Calculated properties

Q: What does DFT (LDA) give for tetragonal AuAlS2 (space group I-42d)?
A: The volume is 20.2 Å³/atom.

Task: estimate the MS0 result for rhombohedral Bi3Sb3WO12 (space group R3).
Answer: mean electron effective mass 0.97 m_e

Q: What does DFT-PBEsol give for TiCoGe (space group P-62m) (remark: doubtful: the average over energy may be far from the value at the Fermi level itself, and can even change the other way)?
A: The density of states within about 0.2 eV of the Fermi level is 0.814 states/eV per atom.

Task: estimate the TASK result for hexagonal RbZnP (space group P-6m2) (remark: doubtful).
Answer: hole mass (harmonic mean over directions) 0.272 m_e